Calculated properties

the gas-phase dissociation In(C5Me5)Me2 → In(C5Me5)Me + CH3 was studied in PBE0-D3(BJ)//ωB97X-D3(BJ) (remark: not checked against measurements), where its BDE at 0 K equals 2.35 eV.
CHC-covered W(110) (1.14 nm² cell) was studied in RPBE//rev-vdW-DF2 (remark: a forced packing, past saturation), where its mean formation energy per adsorbate at 7.9 per nm², against CH4(g) and H2(g) equals 2.46 eV.
Within HSE06 ΔSCF on r2SCAN geometries, an O atom (of a hydroxyl; neighbours Ga at 1.97 Å (which has 4 O), Zn at 1.98 Å (4 O); H at 0.979 Å; 0.98 Å from the defect) at interstitial H (charge +1; as a hydroxyl; nearest metals Zn at 2.3 Å, Ga at 2.4 Å, Ga at 2.8 Å, Zn at 3.0 Å and Zn at 3.1 Å) in amorphous Ga-Zn oxide (Ga:Zn = 1:2) (remark: a learned potential made the glass; includes a lasting rearrangement of the glass; without the cell's charged background, about 0.2 eV higher per unit of positive charge) is found to have an oxygen 1s core-level binding energy minus its mean value in the film without defects of 1.57 eV.
Within r²SCAN, an O atom (bonded to 2 In and 1 Ga; 3.68 Å from the defect) at an O vacancy (charge 0; the missing O was bonded to 2 In, 1 Ga and 1 Zn; nearest metals Ga at 1.6 Å, In at 1.7 Å, Zn at 2.1 Å, In at 2.5 Å and In at 3.5 Å) in a-In–Ga–Zn–O with cation ratio In:Ga:Zn = 2:3:1 (remark: such values missed their lab check; a learned potential made the glass) is found to have a C_Q(¹⁷O) of 5.76 MHz and a quadrupole asymmetry parameter η of 0.43.
an isolated pair of neutral Ti and Te atoms (lowest electronic state found, classical scattering by the repulsive part of the potential, Te striking Ti at rest, by laboratory energy) was studied in scalar-relativistic r2SCAN (remark: not checked against measurements), where its stopping cross section due to elastic nuclear collisions at 367 eV equals 691 eV Å², its stopping cross section due to elastic nuclear collisions at 1100 eV equals 1260 eV Å², its stopping cross section due to elastic nuclear collisions at 3666 eV equals 2130 eV Å² and its stopping cross section due to elastic nuclear collisions at 10997 eV equals 3270 eV Å².
CH3N(CH)CHCN(CH2)CH3(ads) → CH3N(C)CHCN(CH2)CH3(ads) + H(ads) on the Co(0001) surface was studied in rev-vdW-DF2 (remark: not checked against measurements), where its reaction energy with each species adsorbed separately equals -0.29 eV.
Within r2SCAN-D4//ωB97X-D3(BJ), NbCl5 + HI → NbCl4I + HCl (gas-phase protonolysis) (remark: the same calculation in ωB97M-V missed its lab check on activation energies) is found to have an enthalpy barrier at 298 K with respect to the free reactants on the singlet potential energy surface of 17.3 kJ/mol.
A C atom (bonded to H, O and 2 C; one of 3 alike) of gaseous triisopropoxoaluminium (Al(OiPr)3) (isolated molecule) was studied in HSE06 ΔSCF on r2SCAN+rVV10 geometries (remark: its lab check passed, but lacked some of these elements), where its carbon 1s ionisation energy referred to the vacuum level and calibrated against one measured line equals 291.98 eV and its C 1s binding energy shift relative to C bonded to 4 H in gas-phase CH4 equals 1.14 eV.
Within r2SCAN+rVV10, the etch step H(g) → H (on its neighbour Ge), with the surface's Ge-Ge parted (the first reaction of H• near the Ge-Ge back bond of (*Ge)2(*GeCl)GeCl) on (2×1)-reconstructed Ge(100) carrying one Cl on every dimer atom (1.28 nm² cell) (remark: the saddle may be that of another motion) is found to have a Ge-H separation at the saddle point (bond formed in the reaction) of 4.48 Å and a lower bound on the imaginary frequency of the transition state of 109 cm⁻¹.
The band of the antisymmetric Si-H stretch of SiH3 bonded to Ge (2 modes per cell) at the reacting site after the step SiH3Cl(g) → SiH3* + Cl* (at neighbouring atoms of two dimers in one row (bare Ge and bare Ge)) on Si(001)-2×1 with all other surface sites capped by H (2.4 nm² cell) was studied in GGA-PBEsol (remark: not checked against measurements; the product may have lower forms), where its out-of-plane IR intensity per cell equals 6.0 km/mol.
Within ωB97M-V//ωB97X-D3(BJ), the gas-phase dissociative electron attachment e⁻ + SiMe2(SiMe3) → SiMe2⁻ + SiMe3 (remark: not checked against measurements) is found to have a thermochemical threshold at 0 K of 1.94 eV.
A surface Rh atom (bonded to 9 Rh, and to F of the adsorbate; level with the adsorbate-free surface's top heavy atom; one of 2 alike) beside intact adsorbed SF4 on Rh(111) (clean surface) (coverage 1.01 per nm²) was studied in r2SCAN ΔSCF on r2SCAN+rVV10 geometries (remark: its lab check passed, but had no case like this), where its Rh 3d5/2 XPS peak position on a Fermi-referenced binding-energy scale calibrated with one measured line equals 306.92 eV, its Rh 3d5/2 relative binding energy (substrate line set to zero) equals -0.30 eV, its initial-state component of the Rh 3d5/2 binding energy shift with respect to the substrate line equals -0.33 eV and its final-state (screening) contribution to the Rh 3d5/2 binding energy shift from the substrate line equals 0.03 eV.
An In atom (bonded to 6 O; 3.73 Å from the defect) at interstitial H (charge -1; as H on metal; nearest metals Zn at 1.6 Å, Zn at 1.7 Å, Ga at 3.1 Å, In at 3.3 Å and In at 3.3 Å) in amorphous In-Ga-Zn oxide (In:Ga:Zn = 3:1:2) was studied in r²SCAN (remark: not checked against measurements; a learned potential made the glass; usually not the lowest form at this charge; without the cell's charged background, about 0.2 eV higher per unit of positive charge; with the core hole its sign may differ), where its In 1s BE shift (initial state only) vs. mean In BE of the defect-free film equals -0.50 eV and its ΔEB(In 1s, initial state) with respect to the same site in the defect-free cell equals 0.06 eV.
Within PBEsol at r2SCAN's lattice, F_{O} in monoclinic ZrO2 (charge +1, at a 3-fold site of O, C1 symmetry, atom: the defect's F, with 3 Zr and 2 O as neighbours) is found to have a highest local vibrational mode (LVM) frequency with only this atom allowed to move of 437 cm⁻¹.
gaseous BH2Br (name: bromoborane) was studied in binary-encounter-Bethe (BEB) theory on Hartree-Fock orbitals with an ωB97M-V threshold (remark: not checked against measurements), where its electron-impact TICS at 100 eV equals 6.17 Å², its electron-impact TICS at 200 eV equals 4.64 Å², its electron-impact TICS at 500 eV equals 2.61 Å² and its electron-impact TICS at 1000 eV equals 1.55 Å².
Within HSE06 on r2SCAN geometries, an O atom (bonded to 2 In and 1 Zn; 3.51 Å from the defect) at an O vacancy (charge 0; the missing O was bonded to 1 In, 1 Ga and 1 Zn; nearest metals In at 1.4 Å, Ga at 1.4 Å, Zn at 2.6 Å, Zn at 3.4 Å and Zn at 3.5 Å) in low-density amorphous structure of InGaZnO4 at 5.24 grams per cubic centimetre (remark: such values missed their lab check; a learned potential made the glass) is found to have a C_Q(¹⁷O) of 4.72 MHz.
Within RPBE on rescaled r2SCAN geometries, the V_Al–F complex in cubic AlMo3 (space group Pm-3n) (F next to 5 Mo) (remark: not checked against measurements) is found to have an Eb of interstitial F to the vacancy (no ZPE, Eb > 0 for attraction) of 2.55 eV and a F–vacancy binding energy (relative to interstitial F, positive for attraction, with r2SCAN ZPE correction) of 2.58 eV.
gaseous SF2 (name: sulfur difluoride) was studied in r2SCAN-D4//ωB97X-D3(BJ) (remark: this method's mean absolute error is over its lab check's limit), where its electron affinity E(optimized neutral) − E(optimized anion) equals 1.71 eV.
The etch step (*O)2SiF2 + FNO(g) → (*O)SiF3 + *ONO (FNO breaking the Si-O back bond; once the site has reacted with 1 HF) on amorphous SiO2 surface bearing 4.1 OH per square nanometer (at the Si that starts bonded to F at 1.57, F at 1.58, O at 1.60 and O at 1.61 Å, whose 1.61 Å bond breaks, 1.45 nm² cell) was studied in transition-state theory on r2SCAN+rVV10 (remark: this method missed its lab check on barriers; a lower path may exist; one patch of a glass that a learned potential made; one site of one small amorphous model; the surface is metastable, as it has a lower form), where its log10(r/s⁻¹) for barrier crossing per vacant site from the gas at 1 Torr and 25 °C equals 1.9, its log10(r/s⁻¹) for barrier crossing per vacant site from the gas at 1 Torr and 250 °C equals 1.7, its log10(r/s⁻¹) for barrier crossing per vacant site from the gas at 1 Torr and 600 °C equals 1.7, its decadic logarithm of the barrier-crossing rate constant in s⁻¹ from the adsorbed state at 25 °C equals 4.3, its decadic logarithm of the barrier-crossing rate constant in s⁻¹ from the adsorbed state at 250 °C equals 7.3 and its decadic logarithm of the barrier-crossing rate constant in s⁻¹ from the adsorbed state at 600 °C equals 9.0.
wurtzite GaN with 25% Mg and 8.33% W on the cation sublattice (stress-free, one quasi-random Ga32Mg12W4N48 cell) was studied in r2SCAN+rVV10, where its average Born effective charge of Ga perpendicular to the c axis equals 2.71 e, its mean Z*∥(Ga), parallel to c equals 2.83 e, its average Born effective charge of W perpendicular to the c axis equals 3.31 e, its mean Z*∥(W), parallel to c equals 4.02 e, its average Born effective charge of Mg perpendicular to the c axis equals 1.92 e and its mean Z*∥(Mg), parallel to c equals 2.05 e.
gaseous SiOFBr (name: bromofluorooxosilicon) was studied in ωB97M-V//ωB97X-D3(BJ), where its O 2p contribution to the orbital from which the electron is removed in vertical ionisation equals 80 %, its Br 4p contribution to the orbital from which the electron is removed in vertical ionisation equals 13 % and its r_rms of the orbital vacated on vertical ionisation equals 1.4 Å.
Within r²SCAN, copper at the Σ9 (221)[1-10] symmetric tilt grain boundary in fcc iridium (substituting for Ir 0.6 Å from the boundary plane, one solute atom per 0.89 nm²) (remark: this method missed its lab check) is found to have a solute segregation energy, referenced to a substitutional site in bulk Ir (negative values favour segregation) of 0.06 eV.
Ta (space group Im-3m) (in biaxial tension in (100), equal strains in the plane, free along its normal) was studied in RPBE, where its true stress averaged over the two in-plane directions at ε_biax = 5% equals 5.86 GPa, its true stress averaged over the two in-plane directions at ε_biax = 6% equals 6.96 GPa, its true stress averaged over the two in-plane directions at ε_biax = 8% equals 10.3 GPa, its true stress averaged over the two in-plane directions at ε_biax = 10% equals 14.5 GPa, its true stress averaged over the two in-plane directions at ε_biax = 12% equals 18.2 GPa and its true stress averaged over the two in-plane directions at ε_biax = 14% equals 21.0 GPa.
the gas-phase dissociation SiH2(NCMe) → SiH(NCMe) + H (NCMe: acetonitrile) was studied in CCSD(T)//ωB97X-D3(BJ) (remark: not checked against measurements), where its BDE at 0 K equals 3.16 eV.